First-principles data

[r²SCAN+D3(BJ)] monoclinic Pt3Hf2SSe9 (space group Cm): electron effective mass = 0.66 electron masses
[LDA] trigonal HfSrN2O8 (space group P-3) (remark: doubtful): electron effective mass = 3.81 electron masses
[PBEsol] Sc2GaSb (space group Cmcm): formation energy = -0.79 eV per atom
[PET-OMat-S (machine-learned potential)] rhombohedral Hg2Cd2Se3Te (space group R3m): bulk modulus = 40 GPa